Crystal  Symmetry  Method  Result
Ca8Mn5Ti3O23  Pmm2, No. 25  r²SCAN+U  magnetisation 0.45 T; spin polarisation at Fermi level 100 %
BaCa4Au2  P21/m, No. 11  r²SCAN  states at the Fermi level 0.87 per eV per atom